Simulation summary

formula, case, method, remark, result
HCl-induced Ge–O bond rupture in the germanium model cluster Ge(GeH3)3–OH in aqueous media, "3 additional explicit water molecules, 1 M preassociated etchant, direct pathway without adduct formation", PBE0-D3(BJ)/SMD//B3LYP-D4, "this method missed its lab check; a deeper minimum may come first, from which it would be higher", "maximum Gibbs energy rise from the reactants or any minimum to a later transition state at 25 °C 28.6 kJ mol⁻¹; log10 k (Eyring, per bond, k in s⁻¹, 25 °C, 1 M preassociated etchant) 7.8"
"breaking of the Si-O bond in a cluster model of SiO2, SiF3-OSiF3, on reaction with HF2⁻ in the aqueous phase", "3 additional explicit H₂O, etchant at 1 mol L⁻¹, associative reaction path", ωB97M-V/SMD//B3LYP-D4, "this method missed its lab check; rough, as its top isn't a saddle", maximum Gibbs energy rise from the reactants or any minimum to a later transition state at 25 °C 21.1 kJ mol⁻¹; log10 of the per-bond transition state theory rate in s⁻¹ at 25 °C in 1 M etchant 9.1; log_10 of the per-bond second-order Eyring rate constant (M⁻¹ s⁻¹) at 25 °C in the dilute limit 9.1
H3O⁺-mediated Al–Sb bond hydrolysis in AlCl2(H2O)–SbH2 (AlSb cluster model) in aqueous solution, "hydrolysis reaction, 3 additional explicit waters, etchant concentration 1 mol/L", ωB97M-V/SMD//B3LYP-D4, "this method missed its lab check; the metal has fewer neighbors than in many solids, so may react far more easily than its film; the metal may hold too few waters; ωB97M-V's barriers on metals are below measured ones", maximum Gibbs energy rise from the reactants or any minimum to a later transition state at 25 °C 39.9 kJ mol⁻¹; log10 of the per-bond transition state theory rate in s⁻¹ at 25 °C in 1 M etchant 5.8
hydrolysis of the Si-Si bond in SiH(SiH3)2-SiH3 (a cluster model of silicon) in aqueous solution, "4 additional explicit water molecules, pure water, associative pathway, not the lowest one found", ωB97M-V/SMD//B3LYP-D4, this method missed its lab check, maximum Gibbs energy rise from the reactants or any minimum to a later transition state at 25 °C 149.2 kJ mol⁻¹
aqueous cleavage of the Si-O bond of Si(C(CH3)3)(OH)2-OSiH3 (a cluster model of a low-k film or a silane's monolayer) by acid hydrolysis with H3O⁺, "3 additional explicit H₂O, etchant at 1 mol L⁻¹, associative reaction path", ωB97M-V/SMD//B3LYP-D4, "this method missed its lab check; probably too high, as the hydronium must stay beside the bond", maximum Gibbs energy rise from the reactants or any minimum to a later transition state at 25 °C 102.9 kJ mol⁻¹; log10 of the per-bond transition state theory rate in s⁻¹ at 25 °C in 1 M etchant -5.2; log_10 of the per-bond second-order Eyring rate constant (M⁻¹ s⁻¹) at 25 °C in the dilute limit -5.2
"aqueous cleavage of the Ga-O bond of Ga(OH)2(H2O)-OZn(OH)(H2O)2 (a cluster model of an oxide of In, Ga, Zn or Sn, such as IGZO or ITO) by acid hydrolysis with H3O⁺", "hydrolysis reaction, 3 additional explicit waters, etchant concentration 1 mol/L", PBE0-D3(BJ)/SMD//B3LYP-D4, "this method missed its lab check; the metal has fewer neighbors than in many solids, so may react far more easily than its film; the metal may hold too few waters; ωB97M-V's barriers on metals are below measured ones; forms with a further bridge, which can be much lower, were left out", maximum Gibbs energy rise from the reactants or any minimum to a later transition state at 25 °C 70.4 kJ mol⁻¹; log10 of the per-bond transition state theory rate in s⁻¹ at 25 °C in 1 M etchant 0.5
HF(aq) with H3O⁺(aq) cleaving the Si-Si bond of Si(OH)2-Si on an edge of a ten-atom silicon cluster capped with H modelling a (100) surface, "associative mechanism, 3 additional explicit waters, preformed etchant complex at 1 mol/L", PBE0-D3(BJ)/SMD//B3LYP-D4, this method missed its lab check; a lower path may exist, "maximum Gibbs energy rise from the reactants or any minimum to a later transition state at 25 °C 87.5 kJ mol⁻¹; log10 k (Eyring, per bond, k in s⁻¹, 25 °C, 1 M preassociated etchant) -2.5"
"breaking of the Si-O bond in a cluster model of SiO2, SiF3-OSi(OH)3, on reaction with HF2⁻ in the aqueous phase", "2 additional explicit H₂O, etchant at 1 mol L⁻¹, associative reaction path", r²SCAN-D4/SMD//B3LYP-D4, this method missed its lab check, maximum Gibbs energy rise from the reactants or any minimum to a later transition state at 25 °C 26.4 kJ mol⁻¹; log10 of the per-bond transition state theory rate in s⁻¹ at 25 °C in 1 M etchant 8.2
the aqueous cleavage of the Si-O bond of Si(OSi(OH)3)(OH)2-OSi(OH)3 (a cluster model of SiO2) by water (helped by H3PO4), "3 further explicit waters, etchant at 1 mol/L, an alternative to the lowest path found, associative path", ωB97M-V/C-PCM//B3LYP-D4, this method missed its lab check, maximum Gibbs energy rise from the reactants or any minimum to a later transition state at 25 °C 85.7 kJ mol⁻¹
the aqueous cleavage of the Si-O bond of Si(OH)3-OB(OH)3⁻ (a cluster model of borosilicate glass) by water (helped by NH3), "3 further explicit waters, etchant at 1 mol/L, associative path", ωB97M-V/C-PCM//B3LYP-D4, this method missed its lab check, maximum Gibbs energy rise from the reactants or any minimum to a later transition state at 25 °C 68.1 kJ mol⁻¹; log10 of the per-bond transition state theory rate in s⁻¹ at 25 °C in 1 M etchant 0.9
"Hf silicate Hf-O scission by HF2⁻ (Hf(OSiH3)2(OH)-OSiH3 cluster, aqueous phase)", "plus 3 explicit H2O, etchant conc. 1 M, route beginning with attachment of the incoming group to the metal", r²SCAN-D4/SMD//B3LYP-D4, "this method missed its lab check; the metal has fewer neighbors than in many solids, so may react far more easily than its film; the metal may hold too few waters; ωB97M-V's barriers on metals are below measured ones; forms with a further bridge, which can be much lower, were left out", maximum Gibbs energy rise from the reactants or any minimum to a later transition state at 25 °C 59.1 kJ mol⁻¹; log10 of the per-bond transition state theory rate in s⁻¹ at 25 °C in 1 M etchant 2.4
wet etching of the Si-N bond in Si(NH2)2-NH of the ring cluster Si(NH2)2NH(SiH2NH)3 (silicon nitride model) by HF and H3O⁺, "associative alternative to the most favorable pathway found, 1 M etchant as a preformed complex, 3 added explicit waters", LC-ωPBE-D3(BJ)/SMD//B3LYP-D4, this method missed its lab check; the vibrations don't confirm a saddle; ωB97M-V's Si-N barriers are far below those from measured etch rates, maximum Gibbs energy rise from the reactants or any minimum to a later transition state at 25 °C 60.0 kJ mol⁻¹